Computed values

crystal  symmetry  theory  remark  spin polarisation near the Fermi level [%]
C15 HfCo2  Fd-3m  GGA-PBEsol  doubtful: two programs disagree under PBEsol  -1.81